formula	system	method	remark	energy of co-adsorbing both molecules ahead of reaction (negative when bound) [eV]	E_rxn (separated products vs. separated reactants) [eV]	product-complex energy relative to the separated reactants (products adsorbed, not yet desorbed) [eV]	ΔE_des for release of both gas-phase products [eV]
α-cristobalite SiO2(101) with 4.9 single Si-OH groups per nm²	reaction O-GaMe2* + H2O + H2O → O-GaMe(OH)* + CH4 + H2O (co-reactant's ligand exchange; following O-H* + GaMe3 → O-GaMe2* + CH4; the grafted Ga is bonded to one O and one OH of the surface), 1.63 nm² cell	rev-vdW-DF2//r²SCAN+rVV10	not checked against measurements	-1.48	-1.09	-2.03	0.94